1. sodium lutetium sulfide in R-3m, phosphorus substitutional on sulfur: HSE06 (remark: further charges may be stable) transition level above valence band (+3/+1) 0.52 eV, transition level below conduction band (+3/+1) 2.76 eV, transition level above valence band (+1/0) 0.82 eV, transition level below conduction band (+1/0) 2.46 eV, transition level above valence band (0/-1) 1.15 eV, transition level below conduction band (0/-1) 2.13 eV